First-principles data

With DFT (r2SCAN), we obtain for hexagonal Al3Co (P6_3/mmc) (+0.75% strain applied along the [0001] axis) an average volume per atom of 14 Å^3/atom.